Y$_{4}$AuZn$_{2}$Al (R-3m) / PET-OMat-S (machine-learned potential) / ΔH$_{f}$ -0.52 eV per atom
Zn$_{2}$SnS$_{4}$ (I-4) / WC / ΔH$_{f}$ -0.61 eV per atom
Na$_{2}$Ti$_{2}$O$_{5}$ (C2/m) / HSE06 (remark: doubtful: it includes the strain energy of another functional's geometry) / ΔH$_{f}$ -2.75 eV per atom; vs expt.: Na2Ti2O5 (orthorhombic): formation enthalpy -2539.7 kJ/mol, or -2.9247 eV/atom (298.15 K)
BeCd$_{3}$S$_{4}$ (I-42m) / PBEsol / ΔH$_{f}$ -0.74 eV per atom
ordered Ga$_{0.75}$Al$_{0.25}$P (Pmm2) / PET-MAD-S 1.6 (machine-learned potential) / ΔH$_{f}$ -0.57 eV per atom
NiCuAl$_{2}$ (Cm) / optB86b-vdW (remark: doubtful: it includes the strain energy of another functional's geometry) / ΔH$_{f}$ -0.39 eV per atom
ordered TiS₀.₅Se₀.₅Te (P3m1) / BEEF-vdW / ΔH$_{f}$ -0.97 eV per atom
NbWO$_{4}$ (P-42$_{1}$m) / LDA / ΔH$_{f}$ -2.64 eV per atom
LuSc$_{3}$S$_{3}$O$_{4}$ (Amm2) / MACE-MPA-0+D3(BJ) (machine-learned potential) / ΔH$_{f}$ -2.97 eV per atom
Pt$_{3}$TeS$_{5}$ (Cm) / vdW-DF-C09 / ΔH$_{f}$ -0.49 eV per atom
Hg$_{2}$Mg$_{3}$S$_{2}$Te$_{3}$ (R3m) / PET-OMat-S (machine-learned potential) / ΔH$_{f}$ -0.64 eV per atom
BiTaO4 (Cmc21) / r²SCAN+D3(BJ)-ATM (remark: doubtful: it includes the strain energy of another functional's geometry) / ΔH$_{f}$ -2.43 eV per atom
ordered P$_{2}$Se$_{0.5}$S$_{0.5}$ (P-1) / r²SCAN+rVV10 / ΔH$_{f}$ -0.06 eV per atom
NaGaPbO4 (I-4) / MACE-MPA-0 (machine-learned potential) / ΔH$_{f}$ -1.49 eV per atom
Cs$_{5}$AuO$_{2}$S (P4/mmm) / LAK / ΔH$_{f}$ -1.22 eV per atom
Rb2SnBrI3 (Immm) / PET-OMat-S (machine-learned potential) / ΔH$_{f}$ -1.26 eV per atom